1. RbLaSn2O6 [P4/mmm]: MACE-MPA-0 (machine-learned potential) G$_{VRH}$ 83.69 GPa, Hill-averaged Young's modulus 209.7 GPa, second-order elastic constant C$_{11}$ 255.8 GPa, second-order elastic constant C$_{12}$ 74.16 GPa, second-order elastic constant C$_{13}$ 84.51 GPa, second-order elastic constant C$_{33}$ 276.8 GPa
2. ordered In0.1Ga0.1Al0.8P [No. 8]: GFN1-xTB (tight binding) G$_{VRH}$ 34.93 GPa, Hill-averaged Young's modulus 89.74 GPa, Poisson's ratio from the Hill-averaged bulk and shear moduli 0.285, hardness (Vickers, empirical estimate) 5.274 GPa, longitudinal wave speed c$_L$ in a polycrystal 6.587 km/s, v$_t$ (polycrystal) 3.614 km/s